First-principles data

compound  space group  case  theory  remark  result
ordered Cs0.5K0.5NaTe  P-3m1, #164  (10-10) facet, 18.5 Å slab  DFT-HSE06  -  surface energy 0.47 J/m2
NiSc2Zn3  R-3m, #166  -  DFT-r2SCAN  -  lattice constant a 5.101 Å; lattice constant c 12.55 Å
In3Ni5Sn2  Cmcm, #63  (110) facet, 7.9 Å slab  DFT-r2SCAN  -  mean distance to the nearest neighbour 2.496 Å; distance between the film's outermost nuclei 7.301 Å; shortest distance between two atoms 2.372 Å
Ca4AuGa3  Pmm2  neutral Ca vacancy (next to 2 Au and 5 Ga), 32-atom cell  DFT-r2SCAN  -  mean outward shift of the defect site's first shell of neighbours 0.019 Å; largest shift of a host atom 0.200 Å
Eu2Hf2O7  Fd-3m  neutral Eu vacancy, 44-atom cell  DFT-PBEsol  -  density of states within about 0.4 eV of the Fermi level 0.751 states/eV per atom; spin polarisation near the Fermi level 87.87 %; net spin moment of the cell 39 μB; largest spin moment on one atom 5.992 μB
InLaPd  P-62m, #189  (10-10) facet, 19.7 Å slab  optPBE-vdW  -  density of states within about 0.2 eV of the Fermi level 0.826 states/eV per atom
In2NY6  Fm-3m, #225  Tl at the In position, 1 of 8 replaced  DFT-PBEsol  -  substitution energy 0.21 eV
ScZrZn2  Cmcm  (010) surface, 9.3 Å film  DFT-r2SCAN  -  work function 3.96 eV
BPt3  P6322, #182  Se at the B position, 1 of 6 replaced  DFT (LDA)  doubtful  substitution energy 2.08 eV
CuGa4Ni2Y  R-3m, #166  (11-20) facet, 8.1 Å slab  DFT-r2SCAN  -  work function 4.29 eV
LaPSc  I4/mmm, #139  (100) facet, 8.3 Å slab  TASK  -  work function 2.56 eV
PbZnSe2  P63mc  sheet, 1 layer  DFT-HSE06  -  calculated band gap 1.09 eV